Simulation summary

PBEsol on HSE06 geometries run on hexagonal gallium mononitride, Cu-for-Ga substitution, charge +1, spin 3/2, about C3v symmetry, nucleus: Ga with 4 N at 1.93 to 1.98 Å, 3.2 Å from the atom with the most spin, mean of 3 alike finished: nuclear quadrupole coupling constant (NQCC) of gallium-69 = 9.94 MHz, Voronoi spin population of the atom = 0.005 electrons
DD-PBE0 on HSE06 geometries run on β-gallium sesquioxide in C2/m, Fe-for-Ga substitution, charge +1, spin 2, on the Ga site with 6 O at a mean 2.00 Å, about C1 symmetry, nucleus: Ga with 6 O at 1.92 to 2.15 Å, 3.11 Å from the atom with the most spin (remark: the ground state is unsure) finished: nuclear quadrupole coupling constant (NQCC) of gallium-69 = 11.7 MHz, Voronoi spin population of the atom = 0.003 electrons
PBEsol on HSE06 geometries run on InGaZnO4 (indium gallium zinc oxide) in P2/m, H interstitial next to the F interstitial, Ga and Zn ordered in rows, charge +1, spin 1/2, about C1 symmetry, nucleus: Ga with 4 O at 1.81 to 1.86 Å, 2.6 Å from the atom with the most spin (remark: a lower, rearranged state exists) finished: nuclear quadrupole coupling constant (NQCC) of gallium-69 = 16.7 MHz, Voronoi spin population of the atom = -0.003 electrons